1. NbSi₂ (P6₂22), Si_Nb-V_Nb pair: RPBE (remark: not checked against measurements) complex binding energy (positive means attraction) for Nb vacancy and Si on Nb's site 0.33 eV
2. a vacancy of Se beside a vacancy of Se across the layer in free-standing monolayer 1T-SnSe2: r²SCAN+rVV10 (remark: depends on the cell's size; not checked against measurements) complex binding energy (positive means attraction) for neutral defects 1.00 eV
3. W_Se + V_Se (same atomic plane) in a free-standing 2H-WSe₂ ML: HSE06 (remark: not checked against measurements) complex binding energy (positive means attraction) for neutral defects 0.84 eV
4. Sb on Sn's site beside a vacancy of S in free-standing monolayer 1T-SnS2: rev-vdW-DF2 (remark: not checked against measurements) complex binding energy (positive means attraction) for neutral defects 0.61 eV
5. O_S/V_S complex (vacancy on the opposite side of the layer) in free-standing monolayer 2H-MoS₂: HSE06 (remark: not checked against measurements) complex binding energy (positive means attraction) for neutral defects 0.08 eV
6. HfAl (Cmcm), Al_Hf-V_Hf pair: PBEsol (remark: not checked against measurements; its lowest form is Al vacancy plus 2 × Al on Hf's site) complex binding energy (positive means attraction) for Al vacancy and 2 × Al on Hf's site 0.82 eV
7. TaSi₂ (P6₂22), V_Ta-V_Si divacancy: PBEsol (remark: not checked against measurements) complex binding energy (positive means attraction) for Si vacancy and Ta vacancy 0.07 eV
8. V_W–V_S divacancy in free-standing monolayer 2H-WS₂: rev-vdW-DF2 (remark: not checked against measurements) complex binding energy (positive means attraction) for neutral defects 1.87 eV
9. CaSi₂ (R3̄m), Si_Ca-V_Ca pair: RPBE (remark: not checked against measurements) complex binding energy (positive means attraction) for Ca vacancy and Si on Ca's site 0.14 eV
10. Mo5Si3 (I4/mcm), Mo-Si divacancy: r2SCAN (remark: not checked against measurements) complex binding energy (positive means attraction) for Si vacancy and Mo vacancy -0.01 eV
11. N_Te/V_Te complex (vacancy on the opposite side of the layer) in free-standing monolayer 2H-MoTe₂: r²SCAN+rVV10 (remark: not checked against measurements) complex binding energy (positive means attraction) for neutral defects 1.37 eV
12. C on B's site beside an adatom of H in free-standing monolayer h-BN: HSE06 (remark: not checked against measurements) complex binding energy (positive means attraction) for neutral defects 3.59 eV